Within HSE06, neutral interstitial hydrogen in hexagonal NbWIr6 [P-6m2] (24-atom cell) is found to have an electronic density of states near the Fermi level (within about 0.4 eV) of 0.364 states/eV per atom.
Within PBEsol, a (100) slab of monoclinic Ru2Co3 [C2/m] (10.9 Å film) (remark: doubtful) is found to have a vacuum work function of 4.8 eV.